Calculated properties

Cd₆S₇Zn (space group R3m, rhombohedral) | Stillinger-Weber (force field) | K_0 66 GPa